bare MgO(100) surface, reaction Mg* + 2 HCl(g) + 2 CO(g) → Mg vacancy holding 2 H + MgCl2(CO)2(g) at a top Mg atom (originally bonded to 5 O), A = 1.41 nm² per surface cell by r²SCAN+rVV10 (remark: not checked against measurements) => net reaction energy per atom removed 0.12 eV
fluorinated wurtzite ZnO(10-10), with 11.9 F per nm², reaction Zn* + 2 F* + 2 THF(g) → Zn vacancy + ZnF2(THF)2(g) at a top Zn atom (originally bonded to 4 F and 1 O), 1.34 nm² cell by ωB97M-V//r²SCAN+rVV10 (remark: not checked against measurements; the surface is metastable, as it has a lower form) => net reaction energy per atom removed 1.02 eV